Task: estimate the r²SCAN+D3(BJ) result for the (010) CdHg4S2Se3 surface (Imm2) (8.5 Å slab).
Answer: conduction band minimum below the vacuum level 4.72 eV

Task: estimate the DFT-HSE06 result for potassium tantalate (KTaO3) (Amm2).
Answer: CBM effective mass 0.40 m_0
In experiments on KTaO3 (perovskite, Pm-3m), the electron mass is 0.69 m_e.

Task: estimate the DFT-PBEsol result for the (10-10) SrSn2Se3 surface (P-3m1) (11.1 Å slab).
Answer: surface formation energy 0.50 J/m²

Q: What does optPBE-vdW give for the (11-20) MgZn2SSe2 surface (P3m1) (8.0 Å slab) (remark: doubtful: it includes the strain energy of another functional's geometry)?
A: The surface formation energy is 0.48 J/m².